Compound; Space group; System; Method; Remark; Result
4H-SiC; P6₃mc, hexagonal; Ni at an interstitial site, 4H polytype, neutral charge state, defect concentration 1 × 10²⁰ cm⁻³; HSE06 (partly with r2SCAN force constants) + T-matrix and Boltzmann transport; "the same calculation in r2SCAN missed its lab check; from a small supercell, whose images affect the defect strongly"; "average phonon-defect scattering rate at 2 THz due to force-constant changes only 0.067 ns⁻¹; average phonon-defect scattering rate at 3 THz due to force-constant changes only 0.37 ns⁻¹; average phonon-defect scattering rate at 4 THz due to force-constant changes only 1.3 ns⁻¹; average phonon-defect scattering rate at 6 THz due to force-constant changes only 8.7 ns⁻¹; average phonon-defect scattering rate at 8 THz due to force-constant changes only 41 ns⁻¹; average phonon-defect scattering rate at 12 THz due to force-constant changes only 52 ns⁻¹"
zinc-blende GaP; F-43m; Ge on Ga's site, charge +1, no free-carrier scattering, 1e20 defects/cm³; HSE06 (partly with r2SCAN force constants) + T-matrix and Boltzmann transport; "the same calculation in r2SCAN missed its lab check on dopants that give free carriers; the defect's scattering is probably a little low"; "average phonon-defect scattering rate at 0.5 THz due to force-constant changes only 0.00050 ns⁻¹; average phonon-defect scattering rate at 1 THz due to force-constant changes only 0.0084 ns⁻¹; average phonon-defect scattering rate at 1.5 THz due to force-constant changes only 0.048 ns⁻¹; average phonon-defect scattering rate at 2 THz due to force-constant changes only 0.26 ns⁻¹; average phonon-defect scattering rate at 3 THz due to force-constant changes only 6.7 ns⁻¹"
diamond (C); -; B at an interstitial site, uncharged, spin moment 1 μ_B per defect, 1e20 defects per cm³; r2SCAN + T-matrix and Boltzmann transport; "this method missed its lab check; leaves out scattering by the defect's spin or reorientation"; "average phonon-defect scattering rate at 4 THz due to force-constant changes only 0.60 ns⁻¹; average phonon-defect scattering rate at 6 THz due to force-constant changes only 4.0 ns⁻¹; average phonon-defect scattering rate at 8 THz due to force-constant changes only 22 ns⁻¹; average phonon-defect scattering rate at 12 THz due to force-constant changes only 170 ns⁻¹; average phonon-defect scattering rate at 16 THz due to force-constant changes only 170 ns⁻¹; average phonon-defect scattering rate at 24 THz due to force-constant changes only 130 ns⁻¹"
wurtzite GaN; P63mc; In on Ga's site, neutral, 1e20 defects/cm³; HSE06 (partly with r2SCAN force constants) + T-matrix and Boltzmann transport; the same calculation in r2SCAN missed its lab check; "average phonon-defect scattering rate at 1 THz due to force-constant changes only 0.012 ns⁻¹; average phonon-defect scattering rate at 1.5 THz due to force-constant changes only 0.064 ns⁻¹; average phonon-defect scattering rate at 2 THz due to force-constant changes only 0.23 ns⁻¹; average phonon-defect scattering rate at 3 THz due to force-constant changes only 1.8 ns⁻¹; average phonon-defect scattering rate at 4 THz due to force-constant changes only 18 ns⁻¹; average phonon-defect scattering rate at 6 THz due to force-constant changes only 12 ns⁻¹"
β-Si₃N₄; P6₃/m, hexagonal; Na-on-Si substitution, 1E20 defects/cc, defect charge -3, free-carrier scattering off; PBEsol (partly with r2SCAN force constants) + T-matrix and Boltzmann transport; "the same calculation in r2SCAN missed its lab check on dopants that give free carriers; the defect's scattering is probably a little low; this method makes the pure crystal's conductivity far too high"; "average phonon-defect scattering rate at 2 THz due to force-constant changes only 9.7 ns⁻¹; average phonon-defect scattering rate at 3 THz due to force-constant changes only 190 ns⁻¹; average phonon-defect scattering rate at 4 THz due to force-constant changes only 160 ns⁻¹; average phonon-defect scattering rate at 6 THz due to force-constant changes only 280 ns⁻¹; average phonon-defect scattering rate at 8 THz due to force-constant changes only 220 ns⁻¹; average phonon-defect scattering rate at 12 THz due to force-constant changes only 180 ns⁻¹"
corundum (Al₂O₃); -; Br-on-O substitution, 1E20 defects/cc, defect charge +1, free-carrier scattering off; PBEsol (partly with r2SCAN force constants) + T-matrix and Boltzmann transport; "the same calculation in r2SCAN missed its lab check on dopants that give free carriers; the defect's scattering is probably a little low"; "average phonon-defect scattering rate at 2 THz due to force-constant changes only 0.53 ns⁻¹; average phonon-defect scattering rate at 3 THz due to force-constant changes only 3.1 ns⁻¹; average phonon-defect scattering rate at 4 THz due to force-constant changes only 12 ns⁻¹; average phonon-defect scattering rate at 6 THz due to force-constant changes only 170 ns⁻¹; average phonon-defect scattering rate at 8 THz due to force-constant changes only 160 ns⁻¹; average phonon-defect scattering rate at 12 THz due to force-constant changes only 170 ns⁻¹"
AlN; -; Sn-on-Al substitution, 1E20 defects/cc, defect charge -1, free-carrier scattering off; HSE06 (partly with r2SCAN force constants) + T-matrix and Boltzmann transport; "the same calculation in r2SCAN missed its lab check on dopants that give free carriers; the defect's scattering is probably a little low"; "average phonon-defect scattering rate at 2 THz due to force-constant changes only 4.6 ns⁻¹; average phonon-defect scattering rate at 3 THz due to force-constant changes only 85 ns⁻¹; average phonon-defect scattering rate at 4 THz due to force-constant changes only 340 ns⁻¹; average phonon-defect scattering rate at 6 THz due to force-constant changes only 87 ns⁻¹; average phonon-defect scattering rate at 8 THz due to force-constant changes only 110 ns⁻¹; average phonon-defect scattering rate at 12 THz due to force-constant changes only 120 ns⁻¹"
GaAs; -; Zr-on-Ga substitution, 1E20 defects/cc, defect charge +1, free-carrier scattering off; PBEsol (partly with r2SCAN force constants) + T-matrix and Boltzmann transport; "the same calculation in r2SCAN missed its lab check on dopants that give free carriers; the defect's scattering is probably a little low; from a small supercell, whose images affect the defect strongly"; "average phonon-defect scattering rate at 0.5 THz due to force-constant changes only 0.16 ns⁻¹; average phonon-defect scattering rate at 1 THz due to force-constant changes only 3.9 ns⁻¹; average phonon-defect scattering rate at 1.5 THz due to force-constant changes only 53 ns⁻¹; average phonon-defect scattering rate at 2 THz due to force-constant changes only 95 ns⁻¹; average phonon-defect scattering rate at 3 THz due to force-constant changes only 44 ns⁻¹; average phonon-defect scattering rate at 4 THz due to force-constant changes only 8.3 ns⁻¹"
Si; -; substitutional Al atom, 1E20 defects/cc, defect charge -1, free-carrier scattering off; HSE06 (partly with r2SCAN force constants) + T-matrix and Boltzmann transport; the same calculation in r2SCAN missed its lab check on dopants that give free carriers; "average phonon-defect scattering rate at 1 THz due to force-constant changes only 0.019 ns⁻¹; average phonon-defect scattering rate at 1.5 THz due to force-constant changes only 0.10 ns⁻¹; average phonon-defect scattering rate at 2 THz due to force-constant changes only 0.35 ns⁻¹; average phonon-defect scattering rate at 3 THz due to force-constant changes only 3.8 ns⁻¹; average phonon-defect scattering rate at 4 THz due to force-constant changes only 50 ns⁻¹; average phonon-defect scattering rate at 6 THz due to force-constant changes only 37 ns⁻¹"
zinc-blende BP; F-43m; Ge on B's site, charge +1, no free-carrier scattering, 1e20 defects/cm³; r2SCAN + T-matrix and Boltzmann transport; this method missed its lab check on dopants that give free carriers; "average phonon-defect scattering rate at 1.5 THz due to force-constant changes only 0.010 ns⁻¹; average phonon-defect scattering rate at 2 THz due to force-constant changes only 0.032 ns⁻¹; average phonon-defect scattering rate at 3 THz due to force-constant changes only 0.18 ns⁻¹; average phonon-defect scattering rate at 4 THz due to force-constant changes only 0.69 ns⁻¹; average phonon-defect scattering rate at 6 THz due to force-constant changes only 7.5 ns⁻¹; average phonon-defect scattering rate at 8 THz due to force-constant changes only 55 ns⁻¹"
monoclinic HfO₂; -; Sn-on-Hf substitution, 1E20 defects/cc, defect charge -2, free-carrier scattering off; HSE06 (partly with r2SCAN force constants) + T-matrix and Boltzmann transport; "the same calculation in r2SCAN missed its lab check on dopants that give free carriers; the defect's scattering is probably a little low; the host's anharmonic force constants fit less well than usual"; "average phonon-defect scattering rate at 1.5 THz due to force-constant changes only 6.1 ns⁻¹; average phonon-defect scattering rate at 2 THz due to force-constant changes only 27 ns⁻¹; average phonon-defect scattering rate at 3 THz due to force-constant changes only 84 ns⁻¹; average phonon-defect scattering rate at 4 THz due to force-constant changes only 76 ns⁻¹; average phonon-defect scattering rate at 6 THz due to force-constant changes only 95 ns⁻¹; average phonon-defect scattering rate at 8 THz due to force-constant changes only 130 ns⁻¹"
alpha-Ga₂O₃; -; Sb-on-Ga substitution, defect conc. 1E20/cm³, charge 0; HSE06 (partly with r2SCAN force constants) + T-matrix and Boltzmann transport; the same calculation in r2SCAN missed its lab check; "average phonon-defect scattering rate at 1.5 THz due to force-constant changes only 1.4 ns⁻¹; average phonon-defect scattering rate at 2 THz due to force-constant changes only 4.6 ns⁻¹; average phonon-defect scattering rate at 3 THz due to force-constant changes only 38 ns⁻¹; average phonon-defect scattering rate at 4 THz due to force-constant changes only 96 ns⁻¹; average phonon-defect scattering rate at 6 THz due to force-constant changes only 43 ns⁻¹; average phonon-defect scattering rate at 8 THz due to force-constant changes only 110 ns⁻¹"
BN; F-43m, cubic; Ru-on-B substitution, 1E20 defects/cc, defect charge +1, free-carrier scattering off; PBEsol (partly with r2SCAN force constants) + T-matrix and Boltzmann transport; "the same calculation in r2SCAN missed its lab check on dopants that give free carriers; the defect's scattering is probably a little low; from a small supercell, whose images affect the defect strongly"; "average phonon-defect scattering rate at 3 THz due to force-constant changes only 0.17 ns⁻¹; average phonon-defect scattering rate at 4 THz due to force-constant changes only 0.60 ns⁻¹; average phonon-defect scattering rate at 6 THz due to force-constant changes only 4.5 ns⁻¹; average phonon-defect scattering rate at 8 THz due to force-constant changes only 30 ns⁻¹; average phonon-defect scattering rate at 12 THz due to force-constant changes only 190 ns⁻¹; average phonon-defect scattering rate at 16 THz due to force-constant changes only 110 ns⁻¹"
B3 AlP; -; Si-on-P substitution, 1E20 defects/cc, defect charge -1, free-carrier scattering off; PBEsol (partly with r2SCAN force constants) + T-matrix and Boltzmann transport; "the same calculation in r2SCAN missed its lab check on dopants that give free carriers; the defect's scattering is probably a little low; the change in the bonds probably reaches beyond the atoms calculated"; "average phonon-defect scattering rate at 1 THz due to force-constant changes only 0.025 ns⁻¹; average phonon-defect scattering rate at 1.5 THz due to force-constant changes only 0.14 ns⁻¹; average phonon-defect scattering rate at 2 THz due to force-constant changes only 0.56 ns⁻¹; average phonon-defect scattering rate at 3 THz due to force-constant changes only 15 ns⁻¹; average phonon-defect scattering rate at 4 THz due to force-constant changes only 52 ns⁻¹; average phonon-defect scattering rate at 6 THz due to force-constant changes only 36 ns⁻¹"
argutite (GeO₂); -; Al-on-Ge substitution, 1E20 defects/cc, defect charge -1, free-carrier scattering off; HSE06 (partly with r2SCAN force constants) + T-matrix and Boltzmann transport; "the same calculation in r2SCAN missed its lab check on dopants that give free carriers; the defect's scattering is probably a little low"; "average phonon-defect scattering rate at 1.5 THz due to force-constant changes only 0.030 ns⁻¹; average phonon-defect scattering rate at 2 THz due to force-constant changes only 0.089 ns⁻¹; average phonon-defect scattering rate at 3 THz due to force-constant changes only 0.56 ns⁻¹; average phonon-defect scattering rate at 4 THz due to force-constant changes only 2.8 ns⁻¹; average phonon-defect scattering rate at 6 THz due to force-constant changes only 15 ns⁻¹; average phonon-defect scattering rate at 8 THz due to force-constant changes only 22 ns⁻¹"
MgO; -; P-on-O substitution, uncharged, spin moment 1 μ_B per defect, 1e20 defects per cm³; r2SCAN + T-matrix and Boltzmann transport; "this method missed its lab check; leaves out scattering by the defect's spin or reorientation; the change in the bonds probably reaches beyond the atoms calculated"; "average phonon-defect scattering rate at 2 THz due to force-constant changes only 2.2 ns⁻¹; average phonon-defect scattering rate at 3 THz due to force-constant changes only 16 ns⁻¹; average phonon-defect scattering rate at 4 THz due to force-constant changes only 78 ns⁻¹; average phonon-defect scattering rate at 6 THz due to force-constant changes only 280 ns⁻¹; average phonon-defect scattering rate at 8 THz due to force-constant changes only 230 ns⁻¹; average phonon-defect scattering rate at 12 THz due to force-constant changes only 260 ns⁻¹"
ZnO; -; N-on-O substitution, 1E20 defects/cc, defect charge -1, free-carrier scattering off; HSE06 (partly with r2SCAN force constants) + T-matrix and Boltzmann transport; "the same calculation in r2SCAN missed its lab check on dopants that give free carriers; the defect's scattering is probably a little low"; "average phonon-defect scattering rate at 1.5 THz due to force-constant changes only 0.24 ns⁻¹; average phonon-defect scattering rate at 2 THz due to force-constant changes only 0.68 ns⁻¹; average phonon-defect scattering rate at 3 THz due to force-constant changes only 10 ns⁻¹; average phonon-defect scattering rate at 4 THz due to force-constant changes only 8.7 ns⁻¹"
zinc-blende Ge₀.₅Si₀.₅; -; Hf-on-Si substitution, ordered cell, neutral defect density 1e20 cm⁻³; r2SCAN + T-matrix and Boltzmann transport; "this method missed its lab check; the real, disordered material conducts heat much less well"; "average phonon-defect scattering rate at 0.5 THz due to force-constant changes only 0.058 ns⁻¹; average phonon-defect scattering rate at 1 THz due to force-constant changes only 1.1 ns⁻¹; average phonon-defect scattering rate at 1.5 THz due to force-constant changes only 7.9 ns⁻¹; average phonon-defect scattering rate at 2 THz due to force-constant changes only 54 ns⁻¹; average phonon-defect scattering rate at 3 THz due to force-constant changes only 140 ns⁻¹; average phonon-defect scattering rate at 4 THz due to force-constant changes only 78 ns⁻¹"
bixbyite In₂O₃; -; Nb-on-In substitution, In(C2) site, q = +2, without phonon-carrier scattering, n_def = 1e20 cm⁻³; r2SCAN + T-matrix and Boltzmann transport; "this method missed its lab check on dopants that give free carriers; the defect's scattering is probably a little low"; "average phonon-defect scattering rate at 0.5 THz due to force-constant changes only 0.020 ns⁻¹; average phonon-defect scattering rate at 1 THz due to force-constant changes only 0.32 ns⁻¹; average phonon-defect scattering rate at 1.5 THz due to force-constant changes only 1.7 ns⁻¹; average phonon-defect scattering rate at 2 THz due to force-constant changes only 6.2 ns⁻¹; average phonon-defect scattering rate at 3 THz due to force-constant changes only 42 ns⁻¹; average phonon-defect scattering rate at 4 THz due to force-constant changes only 53 ns⁻¹"
AlSb; -; Ga-on-Al substitution, defect conc. 1E20/cm³, charge 0; PBEsol (partly with r2SCAN force constants) + T-matrix and Boltzmann transport; the same calculation in r2SCAN missed its lab check; "average phonon-defect scattering rate at 0.5 THz due to force-constant changes only 0.00069 ns⁻¹; average phonon-defect scattering rate at 1 THz due to force-constant changes only 0.022 ns⁻¹; average phonon-defect scattering rate at 1.5 THz due to force-constant changes only 0.46 ns⁻¹; average phonon-defect scattering rate at 2 THz due to force-constant changes only 1.8 ns⁻¹; average phonon-defect scattering rate at 3 THz due to force-constant changes only 0.41 ns⁻¹"
ZnInGaO₄; R3m, rhombohedral; La-on-In substitution, ordered cell, neutral defect density 1e20 cm⁻³; PBEsol (partly with r2SCAN force constants) + T-matrix and Boltzmann transport; "the same calculation in r2SCAN missed its lab check; the real, disordered material conducts heat much less well"; "average phonon-defect scattering rate at 0.5 THz due to force-constant changes only 0.0085 ns⁻¹; average phonon-defect scattering rate at 1 THz due to force-constant changes only 0.14 ns⁻¹; average phonon-defect scattering rate at 1.5 THz due to force-constant changes only 1.1 ns⁻¹; average phonon-defect scattering rate at 2 THz due to force-constant changes only 39 ns⁻¹; average phonon-defect scattering rate at 3 THz due to force-constant changes only 21 ns⁻¹; average phonon-defect scattering rate at 4 THz due to force-constant changes only 33 ns⁻¹"
AlAs; -; Ta-on-Al substitution, neutral defect with 2 unpaired electrons, concentration 1 × 10²⁰ cm⁻³; r2SCAN + T-matrix and Boltzmann transport; "this method missed its lab check; leaves out scattering by the defect's spin or reorientation"; "average phonon-defect scattering rate at 0.5 THz due to force-constant changes only 0.012 ns⁻¹; average phonon-defect scattering rate at 1 THz due to force-constant changes only 0.22 ns⁻¹; average phonon-defect scattering rate at 1.5 THz due to force-constant changes only 1.4 ns⁻¹; average phonon-defect scattering rate at 2 THz due to force-constant changes only 6.5 ns⁻¹; average phonon-defect scattering rate at 3 THz due to force-constant changes only 40 ns⁻¹; average phonon-defect scattering rate at 4 THz due to force-constant changes only 25 ns⁻¹"
c-BAs; -; Sb-on-As substitution, defect conc. 1E20/cm³, charge 0; r2SCAN + T-matrix and Boltzmann transport; this method missed its lab check; "average phonon-defect scattering rate at 1.5 THz due to force-constant changes only 0.0053 ns⁻¹; average phonon-defect scattering rate at 2 THz due to force-constant changes only 0.019 ns⁻¹; average phonon-defect scattering rate at 3 THz due to force-constant changes only 0.17 ns⁻¹; average phonon-defect scattering rate at 4 THz due to force-constant changes only 1.6 ns⁻¹; average phonon-defect scattering rate at 6 THz due to force-constant changes only 6.3 ns⁻¹; average phonon-defect scattering rate at 8 THz due to force-constant changes only 4.2 ns⁻¹"
wurtzite BeO; -; H-on-O substitution, 1E20 defects/cc, defect charge +1, free-carrier scattering off; PBEsol (partly with r2SCAN force constants) + T-matrix and Boltzmann transport; "the same calculation in r2SCAN missed its lab check on dopants that give free carriers; the defect's scattering is probably a little low"; "average phonon-defect scattering rate at 3 THz due to force-constant changes only 0.66 ns⁻¹; average phonon-defect scattering rate at 4 THz due to force-constant changes only 2.9 ns⁻¹; average phonon-defect scattering rate at 6 THz due to force-constant changes only 40 ns⁻¹; average phonon-defect scattering rate at 8 THz due to force-constant changes only 80 ns⁻¹; average phonon-defect scattering rate at 12 THz due to force-constant changes only 79 ns⁻¹; average phonon-defect scattering rate at 16 THz due to force-constant changes only 77 ns⁻¹"